Computed values

Task: estimate the transition-state theory with Eckart tunneling on PW6B95-D3(BJ)//ωB97X-D3(BJ) result for the vapor-phase conversion of Pt(CH2CHCH2)2 and SiH3N(CH3)2 into Pt(CH2CHCH2)(N(CH3)2) and SiH3CH2CHCH2 via exchange of ligands (remark: not checked against measurements).
Answer: log10 of the high-pressure-limit rate constant (cm³ molecule⁻¹ s⁻¹) at 100 °C -30.3, log10 of the high-pressure-limit rate constant (cm³ molecule⁻¹ s⁻¹) at 200 °C -27.4, log10 of the high-pressure-limit rate constant (cm³ molecule⁻¹ s⁻¹) at 300 °C -25.5 and log10 of the high-pressure-limit rate constant (cm³ molecule⁻¹ s⁻¹) at 400 °C -24.1

Q: What does rev-vdW-DF2 give for the band of the symmetric Al-Mo stretch of Mo bonded to four Al, two Cl and O (mixed with the motion of the slab's own bonds; Mo-Cl stretch of Cl bonded to Mo; one mode per cell) at the reacting site after the step MoO2Cl2 → MoOCl2* + O* on bare aluminum (111) substrate (1.1 nm² per periodic cell) (remark: the product may have lower forms)?
A: The mean bond length ⟨r⟩ of the stretching bonds is 2.607 Å.